Simulation summary

According to PBE+D3, Na₃Sb in #25 (+2.4% uniaxial strain along [010]) (remark: doubtful) has a DOS near E_F (about ±0.2 eV) of 0.229 states/eV per atom and a Fermi velocity averaged over the Fermi surface of 6.472 10⁵ m/s.
According to RPBE, AuNiIn in #194 has a DOS near E_F (about ±0.2 eV) of 0.447 states/eV per atom.